* sinoite (disilicon dinitride oxide), -2.4% biaxial strain in the (001) plane: r2SCAN (remark: doubtful) directionally averaged hole effective mass (harmonic mean) 4.820 m0
* B6N5P (R32, #155): LDA (remark: doubtful: it includes the strain energy of another functional's geometry) formation enthalpy -1.04 eV/atom
* copper gallium sulfide (R-3m, #166), +3% biaxial strain in the (0001) plane: SevenNet-l3i5 (machine-learned potential) strain-induced change in total energy 12.63 meV atom⁻¹, average in-plane stress (σ_xx + σ_yy)/2 (tensile > 0) 4.085 GPa
* LiO2Sb (Pmma, #51), +2% biaxial strain in the (001) plane: HSE06@PBE computed bandgap 2.47 eV
* vacancy-ordered double perovskite rubidium hexachlorozirconate (Fm-3m, #225): r²SCAN0 computed bandgap 5.97 eV
* lutetium tantalate (I-4m2, #119): MACE-MPA-0+D3(BJ) (machine-learned potential) formation enthalpy -3.46 eV/atom
* spinel cadmium aluminate: PBEsol volume per atom 10.6 Å³ per atom
* Mo2SSe3, sheet, +1% uniaxial strain along a shortest lattice vector: RPBE computed E_g (direct) 1.387 eV
* lanthanum hexaboride (Pm-3m, #221), on the lattice of YB6: PBEsol D(E) averaged from about 0.2 eV below to about 0.2 eV above E_F 0.121 states/eV per atom, Hill-averaged shear modulus G_H 148.2 GPa, E_Hill 359.9 GPa, C11 545.3 GPa, C12 42.56 GPa, C44 102.5 GPa; vs experiment: unstrained LaB6 (Pm-3m): Young's modulus = 479 GPa (298 K), C11 = 453.3 GPa (single crystal, 300 K, sound velocity), C12 = 18 GPa (single crystal, 200 K, ultrasonic), C44 = 84 GPa (single crystal, 200 K, ultrasonic)
* wurtzite magnesium telluride (P63mc, #186): HSE06@PBE computed bandgap 3.29 eV; vs experiment: band gap = 3.49 eV (β, wurtzite, direct)
* Ge2PdPt3Si2 (Pm, #6), +1.6% uniaxial strain along [001]: PBEsol volume per atom 15.6 Å³ per atom
* PdRh (P4/mmm, #123), -1.2% uniaxial strain along [110]: PBEsol volume per atom 14.0 Å³ per atom
* Ba2BiO6Ta (R-3, #148): PBE (remark: doubtful: it includes the strain energy of another functional's geometry) formation enthalpy -2.56 eV/atom
* Mo3S8Zr (Pmm2, #25), -2.4% biaxial strain in the (010) plane: GFN1-xTB (tight binding) (remark: doubtful: it relaxed to a cell whose proportions differ from the given one's by over 8%) volume per atom 17.9 Å³ per atom
* wurtzite ZnSe (P63mc), started as wurtzite: rSCAN computed bandgap 1.89 eV; vs experiment: band gap = 2.8 eV (wurtzite)
* double perovskite Ba2NbO6Sc (Fm-3m, #225): MACE-MPA-0 (machine-learned potential) volume per atom 14.4 Å³ per atom